Computed values

- polar Pca2₁ ZrO$_{2}$ containing Tb on 6.25% of cation sites together with compensating O-site vacancies on 1.56% of O sites, σ = 0, Zr$_{30}$Tb$_{2}$O$_{63}$ SQS (one configuration), homogeneous P reversal through Pbcm, O anions traversing the metal planes: PBEsol (remark: the same calculation in r2SCAN+rVV10 missed its lab check; real films switch at far lower fields) intrinsic coercive field from the path's steepest slope (forward) 15.8 MV/cm, intrinsic coercive field from the path's steepest slope (backward) 14.7 MV/cm
- polar Pca2₁ HfO$_{2}$ containing Sc on 12.5% of cation sites together with compensating O-site vacancies on 3.12% of O sites, ε = 0% (biaxial), (001) film, Hf$_{28}$Sc$_{4}$O$_{62}$ SQS supercell, uniform P reversal, oxygen moving across the cation planes via a Pbcm structure: r2SCAN (remark: the same calculation in r2SCAN+rVV10 missed its lab check; real films switch at far lower fields) intrinsic coercive field from the path's steepest slope (forward) 16.9 MV/cm, intrinsic coercive field from the path's steepest slope (backward) 16.7 MV/cm
- beryllium-doped wurtzite ZnO (25% of cation sites), (0001) epitaxial film, biaxial strain of -3%, alloy modelled by one Zn$_{36}$Be$_{12}$O$_{48}$ SQS, spatially uniform P reversal passing through hexagonal BN-like layers: r2SCAN+rVV10 (remark: this method missed its lab check; real films switch at far lower fields) intrinsic coercive field from the path's steepest slope (forward) 45.0 MV/cm, intrinsic coercive field from the path's steepest slope (backward) 48.6 MV/cm
- Sc,H-codoped polar orthorhombic Hf$_{0.5}$Zr$_{0.5}$O$_{2}$ (Pca2₁) with Sc on 3.12% of cation sites and H on 1.56% of anion sites, no applied stress, Zr$_{16}$Hf$_{15}$ScO$_{63}$H quasirandom supercell (one configuration), homogeneous reversal via polar-spacer layer interchange: LDA (remark: the same calculation in r2SCAN+rVV10 missed its lab check; another path to the same state is lower; real films switch at far lower fields) intrinsic coercive field from the path's steepest slope (forward) 22.3 MV/cm, intrinsic coercive field from the path's steepest slope (backward) 20.9 MV/cm
- polar orthorhombic ZrO$_{2}$ (Pca2₁) with N on 3.12% of anion sites, charge-compensated by vacancies on 1.56% of O sites, (111) film, 0% biaxial, Zr$_{32}$O$_{61}$N$_{2}$ cell, coherent reversal (tetragonal pathway): r2SCAN+rVV10 (remark: this method missed its lab check; real films switch at far lower fields) intrinsic coercive field from the path's steepest slope (forward) 9.2 MV/cm, intrinsic coercive field from the path's steepest slope (backward) 6.5 MV/cm
- polar orthorhombic (Pca21) ZrO2 with Sr on 3.12% of the cation sites and Ta on 6.25% of the cation sites, stress-free, one quasi-random Zr29Ta2SrO64 cell, uniform polarization reversal through the tetragonal structure: r2SCAN+rVV10 (remark: this method missed its lab check; real films switch at far lower fields) intrinsic coercive field from the path's steepest slope (forward) 11.3 MV/cm, intrinsic coercive field from the path's steepest slope (backward) 10.3 MV/cm
- Hf$_{0.5}$Zr$_{0.5}$O$_{2}$:Si (polar orthorhombic, Pca2_1) with Si on 3.12% of cation sites and 3.12% of O sites vacant, the vacancies uncompensated, σ = 0, Zr$_{16}$Hf$_{15}$SiO$_{62}$ SQS (one configuration), homogeneous P reversal through Pbcm, O anions traversing the metal planes: LDA (remark: the same calculation in r2SCAN+rVV10 missed its lab check; real films switch at far lower fields) intrinsic coercive field from the path's steepest slope (forward) 17.6 MV/cm, intrinsic coercive field from the path's steepest slope (backward) 12.9 MV/cm
- polar o-ZrO$_{2}$ with 6.25% of the cations replaced by Sn, ε = -2% (biaxial), (001) film, Zr$_{30}$Sn$_{2}$O$_{64}$ SQS supercell, uniform P reversal along the tetragonal-mediated path: r2SCAN+rVV10 (remark: this method missed its lab check; real films switch at far lower fields) intrinsic coercive field from the path's steepest slope (forward) 11.2 MV/cm, intrinsic coercive field from the path's steepest slope (backward) 12.0 MV/cm